1. B2 CoAl [Pm-3m], Cu substituting for Co, 1 in 16: r²SCAN unit cell dimension a 2.832 Å, average of the 8 shortest interatomic distances from the doping site 2.479 Å, change in average atomic volume 0.919 %